DFT results

formula & symmetry & case & method & remark & result \\
\hline
NiV$_{2}$F$_{12}$ & P$\bar{1}$, no. 2 & $\mathrm{Ni_{V}}$[0], 45-atom simulation cell & r2SCAN+rVV10 & - & total spin magnetic moment of the cell 7 Bohr magnetons; largest local magnetic moment (spin contribution) 1.929 Bohr magnetons \\
Y$_{2}$Sc$_{3}$AlN$_{6}$ & C2, no. 5 & $\mathrm{V_{Y}}$[0] (site 1 of 2), 48-atom simulation cell & DFT (LDA) & doubtful & total spin magnetic moment of the cell 1.01 Bohr magnetons \\
K$_{2}$NaInBr$_{4}$ & P2/m, no. 10 & $\mathrm{V_{Na}}$[0], 32-atom simulation cell & r2SCAN+D3(BJ) & - & total spin magnetic moment of the cell 1 Bohr magnetons; largest local magnetic moment (spin contribution) 0.096 Bohr magnetons \\
K$_{2}$B$_{2}$S$_{7}$ & P$\bar{1}$, no. 2 & $\mathrm{Sr_{K}}$, sublattice concentration 1/8 & r2SCAN+D4 & - & total spin magnetic moment of the cell 1 Bohr magnetons; largest local magnetic moment (spin contribution) 0.247 Bohr magnetons \\
GaAl$_{7}$N$_{8}$ & Amm2, no. 38 & $\mathrm{V_{Al}}$[0] (site 1 of 5), 48-atom simulation cell & r2SCAN+D3(BJ)-ATM & doubtful: the moment doesn't fit the electron count, so bands are partly filled on this k-mesh & total spin magnetic moment of the cell 0.741 Bohr magnetons; largest local magnetic moment (spin contribution) 0.343 Bohr magnetons \\
Na$_{3}$TlI$_{4}$ & Cmmm, no. 65 & $\mathrm{Te_{I}}$ (next to 5 Na and 1 Tl), 12.5% Te substitution & DFT-PBEsol & doubtful: the moment doesn't fit the electron count, so bands are partly filled on this k-mesh & total spin magnetic moment of the cell 0.594 Bohr magnetons; largest local magnetic moment (spin contribution) 0.117 Bohr magnetons \\
AgBC$_{4}$N$_{4}$ & P$\bar{4}$3m, no. 215 & $\mathrm{Zn_{Ag}}$, 25% Zn substitution & LDA+U & - & total spin magnetic moment of the cell 0.999 Bohr magnetons; largest local magnetic moment (spin contribution) 0.046 Bohr magnetons \\
K2AgBi & Cmcm & Sn substituting for Bi, 1 in 8 & HSE12 & - & total spin magnetic moment of the cell 1 Bohr magnetons; largest local magnetic moment (spin contribution) 0.271 Bohr magnetons \\